Ni3Cu3Sn2 [Pmm2], +3% biaxial strain in the (100) plane, other dimensions held
functional: r²SCAN
density of electronic states g(E) within roughly 0.2 eV on either side of the Fermi level: 0.532 states/eV per atom
total energy per atom referenced to zero strain: 22.05 meV/atom
mean in-plane normal stress in the tension-positive convention: 8.430 GPa

tetragonal InPb4Te5 [I4/mmm, no. 139], ε = -3% along [100], all other strain components zero
functional: PBE
remark: doubtful: the k-mesh, or the interpolation on it, may be too coarse
density of electronic states g(E) within roughly 0.2 eV on either side of the Fermi level: 0.149 states/eV per atom